Calculated properties

| Compound | Case | Theory | Average length of the stretching bonds [angstrom] |
|---|---|---|---|
| α-cristobalite SiO2(101) with 4.9 single silanols per nm² | band of the O-H stretch of weakly hydrogen-bonded OH bonded to Si (the lower in wavenumber of 2 such; 3 modes per cell) at the reacting site before the step O-SiMe3* + AlCl3 → O-AlCl2* + SiMe3Cl (earlier: SiMe3(NMe2) binds at O-H and loses NMe2 as HNMe2), 1.6 nm² cell | DFT (PBEsol) | 0.984 |